| crystal | symmetry | theory | result |
|---|---|---|---|
| ScNi2Si2 | P4/nmm, No. 129 | r2SCAN | reflectivity at 450 nm 45 %; reflectivity at 550 nm 42 %; reflectivity at 633 nm 49 %; reflectivity at 650 nm 49 % |
| Ba2Eu2SbAsO | I4mm, No. 107 | HSE06 | computed smallest valence-to-conduction band separation at the same k-point 0.21 eV |